Simulation summary

crystal & system & theory & remark & result \\
\hline
indium zinc oxide (amorphous, 5 In per 1 Zn) & O atom (bonded to 4 In at 2.10 to 2.54 Å), quenched structure 4, no defects & r2SCAN with semicore states & such values missed their lab check; a learned potential made the glass & quadrupole coupling C_Q of ¹⁷O -2.29 MHz \\
indium zinc oxide (amorphous, 2 In per 1 Zn) & O atom (bonded to 3 In; 2.77 Å from the defect) at an O vacancy (charge +2; the missing O was bonded to 2 In and 1 Zn; nearest metals In at 2.4 Å, Zn at 2.6 Å, In at 2.8 Å, In at 3.0 Å and In at 3.1 Å) & HSE06 on r2SCAN geometries & such values missed their lab check; a learned potential made the glass & quadrupole coupling C_Q of ¹⁷O 3.37 MHz \\
amorphous In-Ga-Zn oxide (In:Ga:Zn = 1:2:1) & O atom (bonded to 1 In, 1 Ga and 1 Zn; 3.55 Å from the defect) at an O vacancy holding two H (charge +2; as one H on metal and a hydroxyl; the missing O was bonded to 2 Ga and 1 Zn; nearest metals Ga at 1.6 Å, Zn at 2.7 Å, Ga at 2.8 Å, Ga at 2.8 Å and Ga at 3.1 Å) & HSE06 on r2SCAN geometries & such values missed their lab check; a learned potential made the glass & quadrupole coupling C_Q of ¹⁷O -3.69 MHz \\
amorphous In-Ga-Zn-O (In:Ga:Zn = 1:4:1) & O atom (bonded to 2 In, 1 Ga and 1 Zn; 2.52 Å from the defect) at an O vacancy holding one H (charge -1; as H on metal; the missing O was bonded to 1 In and 2 Ga; nearest metals In at 1.7 Å, Ga at 1.9 Å, Ga at 1.9 Å, Ga at 3.2 Å and Ga at 3.6 Å) & HSE06 on r2SCAN geometries & such values missed their lab check; a learned potential made the glass; metals trap two of the electrons, and in HSE06 such forms are almost never as stable as charge +1 & quadrupole coupling C_Q of ¹⁷O -2.93 MHz \\
gallium zinc oxide (amorphous, 2 Ga per 1 Zn) & O atom (bonded to 2 Ga and 1 Zn; 2.58 Å from the defect) at an O vacancy (charge +2; the missing O was bonded to 2 Ga and 2 Zn; nearest metals Ga at 2.1 Å, Ga at 2.3 Å, Zn at 2.4 Å, Zn at 2.7 Å and Ga at 3.6 Å) & r²SCAN & such values missed their lab check; a learned potential made the glass & quadrupole coupling C_Q of ¹⁷O 5.39 MHz; field-gradient asymmetry η 0.27 \\
indium gallium oxide (amorphous, 2 In per 1 Ga) & O atom (bonded to 2 In and 1 Ga; to 3 In and 1 Ga without the defect; 2.90 Å from the defect) at an O vacancy (charge 0; the missing O was bonded to 2 In and 1 Ga; nearest metals In at 1.7 Å, In at 1.9 Å, Ga at 2.0 Å, In at 3.6 Å and In at 3.8 Å) & LAK on r2SCAN geometries & such values missed their lab check; a learned potential made the glass & quadrupole coupling C_Q of ¹⁷O 3.23 MHz \\
indium gallium oxide (amorphous, 3 In per 1 Ga) & O atom (bonded to 1 In and 2 Ga; 3.66 Å from the defect) at an O vacancy holding two H (charge +2; as one H on metal and a hydroxyl; the missing O was bonded to 3 In and 1 Ga; nearest metals In at 2.1 Å, Ga at 2.2 Å, In at 2.2 Å, In at 2.5 Å and In at 3.4 Å) & r²SCAN & such values missed their lab check; a learned potential made the glass & quadrupole coupling C_Q of ¹⁷O 5.07 MHz; field-gradient asymmetry η 0.57 \\
indium gallium oxide (amorphous, 1 In per 2 Ga) & O atom (bonded to 3 In; 3.11 Å from the defect) at an O vacancy (charge 0; the missing O was bonded to 1 In and 2 Ga; nearest metals Ga at 1.5 Å, In at 1.9 Å, Ga at 2.4 Å, In at 3.2 Å and Ga at 3.6 Å) & HSE06 on r2SCAN geometries & such values missed their lab check; a learned potential made the glass & quadrupole coupling C_Q of ¹⁷O 4.32 MHz \\
amorphous In-Ga-Zn-O (In:Ga:Zn = 2:1:1) & O atom (of a hydroxyl; neighbours In at 2.18 Å (which has 5 O), In at 2.30 Å (6 O), In at 2.31 Å (5 O); H at 0.973 Å; 0.97 Å from the defect) at an O vacancy holding two H (charge +2; as one H on metal and a hydroxyl; the missing O was bonded to 1 In, 2 Ga and 1 Zn; nearest metals Ga at 1.7 Å, Zn at 2.0 Å, In at 2.2 Å, Ga at 2.9 Å and In at 3.8 Å) & LAK on r2SCAN geometries & such values missed their lab check; a learned potential made the glass & quadrupole coupling C_Q of ¹⁷O -6.82 MHz; field-gradient asymmetry η 0.43 \\
indium zinc oxide (amorphous, 1 In per 3 Zn) & O atom (bonded to 5 Zn; 3.91 Å from the defect) at interstitial H (charge -1; as a hydroxyl; nearest metals Zn at 2.3 Å, Zn at 2.5 Å, Zn at 2.7 Å, In at 2.7 Å and In at 2.7 Å) & HSE06 on r2SCAN geometries & such values missed their lab check; a learned potential made the glass; it may ionize in a larger cell; metals trap two of the electrons, and in HSE06 such forms are almost never as stable as charge +1 & quadrupole coupling C_Q of ¹⁷O 2.88 MHz \\
amorphous In-Ga-Zn-O (In:Ga:Zn = 3:1:1) & O atom (bonded to 3 In and 1 Zn; 2.71 Å from the defect) at an O vacancy holding one H (charge -1; as H on metal; the missing O was bonded to 2 In, 1 Ga and 1 Zn; nearest metals Zn at 2.0 Å, Ga at 2.1 Å, In at 2.3 Å, In at 2.5 Å and In at 3.2 Å) & HSE06 on r2SCAN geometries & such values missed their lab check; a learned potential made the glass; it may ionize in a larger cell; metals trap two of the electrons, and in HSE06 such forms are almost never as stable as charge +1 & quadrupole coupling C_Q of ¹⁷O 3.16 MHz \\
amorphous In-Ga-Zn-O (In:Ga:Zn = 1:3:6) & O atom (bonded to 1 In and 3 Zn; 3.81 Å from the defect) at interstitial H (charge -1; as a hydroxyl; nearest metals Zn at 2.6 Å, Zn at 2.6 Å, Zn at 2.6 Å, Ga at 2.7 Å and Zn at 2.7 Å) & LAK on r2SCAN geometries & such values missed their lab check; a learned potential made the glass; metals trap two of the electrons, and in HSE06 such forms are almost never as stable as charge +1; includes a lasting rearrangement of the glass; the sign means little, as η is near 1 & quadrupole coupling C_Q of ¹⁷O -1.41 MHz \\
gallium zinc oxide (amorphous, 1 Ga per 1 Zn) & O atom (bonded to 2 Ga and 1 Zn; 3.19 Å from the defect) at interstitial H (charge -1; as a hydroxyl; nearest metals Zn at 2.4 Å, Zn at 2.4 Å, Zn at 2.5 Å, Zn at 2.6 Å and Ga at 2.7 Å) & r²SCAN & such values missed their lab check; a learned potential made the glass; metals trap two of the electrons; includes a lasting rearrangement of the glass & quadrupole coupling C_Q of ¹⁷O 6.32 MHz; field-gradient asymmetry η 0.23 \\
amorphous In-Ga-Zn-O (In:Ga:Zn = 1:1:4) & O atom (bonded to 1 In and 3 Zn; 3.20 Å from the defect) at an O vacancy (charge 0; the missing O was bonded to 4 Zn; nearest metals Zn at 1.6 Å, Zn at 1.7 Å, Zn at 1.8 Å, Zn at 1.8 Å and Ga at 3.5 Å) & HSE06 on r2SCAN geometries & such values missed their lab check; a learned potential made the glass & quadrupole coupling C_Q of ¹⁷O -2.17 MHz \\
amorphous In-Ga-Zn-O (In:Ga:Zn = 2:1:2) & O atom (bonded to 3 In and 1 Zn at 1.99 to 2.17 Å), quenched structure 5, no defects & LAK on r2SCAN geometries & such values missed their lab check; a learned potential made the glass & quadrupole coupling C_Q of ¹⁷O -1.83 MHz \\
amorphous In-Ga-Zn oxide (In:Ga:Zn = 5:1:6) & O atom (bonded to 4 In; 2.92 Å from the defect) at an O vacancy (charge 0; the missing O was bonded to 3 In; nearest metals In at 1.5 Å, In at 2.2 Å, In at 2.6 Å, In at 3.5 Å and Zn at 3.5 Å) & r²SCAN & such values missed their lab check; a learned potential made the glass; includes a lasting rearrangement of the glass & quadrupole coupling C_Q of ¹⁷O 2.96 MHz; field-gradient asymmetry η 0.62 \\
indium gallium oxide (amorphous, 1 In per 5 Ga) & O atom (bonded to 3 Ga; 2.87 Å from the defect) at an O vacancy (charge 0; the missing O was bonded to 3 Ga; nearest metals Ga at 1.4 Å, Ga at 1.7 Å, Ga at 2.1 Å, Ga at 3.1 Å and Ga at 3.6 Å) & LAK on r2SCAN geometries & such values missed their lab check; a learned potential made the glass & quadrupole coupling C_Q of ¹⁷O 5.40 MHz \\
amorphous In-Ga-Zn-O (In:Ga:Zn = 3:2:1) & O atom (bonded to 3 In and 1 Zn; 3.15 Å from the defect) at an O vacancy (charge +2; the missing O was bonded to 2 In, 1 Ga and 1 Zn; nearest metals In at 2.3 Å, In at 2.3 Å, Ga at 2.3 Å, Zn at 2.4 Å and Ga at 3.6 Å) & HSE06 on r2SCAN geometries & such values missed their lab check; a learned potential made the glass; includes a lasting rearrangement of the glass & quadrupole coupling C_Q of ¹⁷O -4.59 MHz \\
indium zinc oxide (amorphous, 1 In per 5 Zn) & O atom (bonded to 4 Zn; 3.04 Å from the defect) at an O vacancy (charge 0; the missing O was bonded to 2 In and 2 Zn; nearest metals Zn at 1.7 Å, In at 1.9 Å, In at 2.3 Å, Zn at 2.3 Å and Zn at 2.9 Å) & HSE06 on r2SCAN geometries & such values missed their lab check; a learned potential made the glass; it may ionize in a larger cell & quadrupole coupling C_Q of ¹⁷O 5.45 MHz \\
amorphous In-Ga-Zn oxide (In:Ga:Zn = 2:1:3) & O atom (bonded to 1 In, 1 Ga and 1 Zn; 3.33 Å from the defect) at interstitial H (charge -1; as H on metal; nearest metals In at 1.9 Å, In at 2.0 Å, In at 3.0 Å, Zn at 3.5 Å and Zn at 3.6 Å) & r²SCAN & such values missed their lab check; a learned potential made the glass; usually not the lowest form at this charge; includes a lasting rearrangement of the glass & quadrupole coupling C_Q of ¹⁷O 3.41 MHz; field-gradient asymmetry η 0.43 \\
amorphous In-Ga-Zn-O (In:Ga:Zn = 2:3:1) & O atom (bonded to 2 In and 1 Ga at 1.82 to 2.13 Å), quenched structure 4, no defects & r2SCAN with semicore states & such values missed their lab check; a learned potential made the glass & quadrupole coupling C_Q of ¹⁷O 5.16 MHz \\
gallium zinc oxide (amorphous, 1 Ga per 2 Zn) & O atom (bonded to 1 Ga and 3 Zn; 3.99 Å from the defect) (the lower in coupling of 2 such) at an O vacancy (charge +2; the missing O was bonded to 2 Ga and 1 Zn; nearest metals Zn at 2.8 Å, Ga at 2.9 Å, Ga at 3.0 Å, Zn at 3.0 Å and Ga at 3.3 Å) & LAK on r2SCAN geometries & such values missed their lab check; a learned potential made the glass; includes a lasting rearrangement of the glass & quadrupole coupling C_Q of ¹⁷O 2.01 MHz \\
gallium zinc oxide (amorphous, 1 Ga per 5 Zn) & O atom (bonded to 1 Ga and 3 Zn; 3.74 Å from the defect) at an O vacancy (charge 0; the missing O was bonded to 2 Ga and 1 Zn; nearest metals Ga at 1.5 Å, Ga at 1.5 Å, Zn at 2.1 Å, Zn at 3.0 Å and Zn at 3.4 Å) & HSE06 on r2SCAN geometries & such values missed their lab check; a learned potential made the glass; the sign means little, as η is near 1 & quadrupole coupling C_Q of ¹⁷O -2.46 MHz \\
indium zinc oxide (amorphous, 1 In per 1 Zn) & O atom (bonded to 2 In and 2 Zn; 2.82 Å from the defect) at interstitial H (charge -1; as H on metal; nearest metals Zn at 1.6 Å, In at 1.9 Å, Zn at 2.2 Å, In at 3.2 Å and In at 3.2 Å) & LAK on r2SCAN geometries & such values missed their lab check; a learned potential made the glass; usually not the lowest form at this charge & quadrupole coupling C_Q of ¹⁷O 1.70 MHz \\